At the ωB97M-V//ωB97X-D3(BJ) level, the gas-phase dissociation MgCp(vinyl)⁻ → Mg(vinyl) + Cp⁻ (remark: not checked against measurements; the ion is at best metastable) shows an energy of dissociation at 0 K of 1.75 eV.